Computed values

Calculations on the (10-10) surface of Y3Rh2Au3 in P-62m with r²SCAN yield a surface energy of 1.32 J m⁻².